Crystal & Symmetry & System & Functional & Remark & Result \\
\hline
SiO2 on Si(001) under 1.5% biaxial tension & - & Si atom (bonded to 3 O at 1.64 to 1.65 Å and 1 Si at 2.43 Å; 1.3 Å into the amorphous SiO2 from the interface) in a stack & r2SCAN ΔSCF on HSE06 geometries & atoms' shifts narrowly missed their lab check; one small model of the interface; the frozen core made Si's shifts 12% too large in test molecules; includes this model's interface dipole & Si 2p binding energy shift relative to the average inside the Si layer 3.18 eV \\
elementary step CFO* + * → CF* + O* on Ru(0001) & - & - & rev-vdW-DF2 & not checked against measurements & reaction energy at infinite separation of the adsorbed species -0.97 eV \\
P4mm KNbO$_3$(001) slab between two SrO-terminated SrVO$_3$(001) electrodes held at the same potential & - & single-domain NbO$_2$-terminated slab, 17 cation layers thick, cubic perovskite SrVO$_3$ constrained to the slab's in-plane lattice, abrupt contacts & PBEsol on r2SCAN+rVV10 geometries & the same calculation in HSE06 missed its lab check; sensitive to the k-mesh; carriers spilled into the film in r2SCAN+rVV10, so barriers and fields reflect a pinned band edge, not the interface & conduction-band offset from the electrode Fermi level (P away from the interface) -0.28 eV; Φ$_n$ (P pointing toward the interface) -0.40 eV; hole Schottky barrier height with polarization pointing away from the interface 1.82 eV; hole SBH at the interface on the head side of the polarization vector 1.95 eV \\
diamond-cubic germanium & #227 & oxygen–oxygen complex (O$_\text{i}$–O$_\text{i}$), at the measured lattice, charge 0, Cs symmetry, local vibrational mode: the 2nd highest of 4, shared by the defect's O and O & DFT-r2SCAN & - & wave number within the harmonic approximation 770 1/cm; harmonic wavenumber for a supercell of 64 lattice sites with single-k-point sampling 760 1/cm; harmonic vibrational wavenumber after ¹⁶O → ¹⁸O substitution of both defect O atoms 730 1/cm \\
gaseous HfCl(NMe2)3 & - & name: chlorotris(dimethylamido)hafnium & B2GP-PLYP-D3(BJ)//ωB97X-D3(BJ) & not checked against measurements; the ion is at best metastable & first VDE of the corresponding monoanion 0.84 eV \\
L12 scandium trialuminide & - & manganese incorporated on the aluminum sublattice & DFT-r2SCAN & not checked against measurements & strain derivative of the defect formation energy for uniaxial stress along [100] (tensile strain positive), maximum over defect orientations -2 meV/% \\
hydrolytic cleavage of Si–H by liquid water in the Si(GeH$_3$)F$_2$–H cluster representing SiGe & - & extra explicit H2O: 3, medium: pure water, mechanism: associative & ωB97M-V/C-PCM//B3LYP-D4 & this method missed its lab check; the change with temperature is unreliable & log10 of the per-bond transition state theory rate in s⁻¹ at 80 °C in pure H2O 0.8; log10 of the per-bond transition state theory rate in s⁻¹ at 160 °C in pure H2O 1.6 \\
otherwise H-passivated Si(001)-(2×1) surface & - & band of the antisymmetric deformation of GeH3 bonded to Ge (4 modes per cell) at the reacting site after the step Ge2H6(g) → GeH3* + GeH3* (at the two atoms of one dimer (bare Ge and bare Ge)), simulation cell of 2.4 nm² & r2SCAN+rVV10 & not checked against measurements; this method's intensities are noisy on Si and Ge, and weak ones by twofold or more; the product may have lower forms & out-of-plane IR intensity per cell 4.8 km/mol \\